Calculated properties

crystal	symmetry	system	functional	remark	result
Ba2Mg14Pt8Cu21	R3m	-	r2SCAN meta-GGA	-	crystallographic density D_x 7.88 g/cc; energy above the lowest-energy combination of other phases 39 meV atom⁻¹; energy of cohesion 3.81 eV atom⁻¹; density of states at the Fermi energy 0.27 per eV per atom
Ge1 Te4 Zn2	No. 82	(112) surface plane	r²SCAN+rVV10	may be polar	specific surface energy 0.56 J/m^2
Hf1 O6 Pb2	No. 14	-	r²SCAN+rVV10	-	bulk elastic modulus 130 GPa
Sr2TaN3	C2/c	neutral N vacancy	r2SCAN meta-GGA	-	vacancy-induced change in total magnetic moment 1 μ_B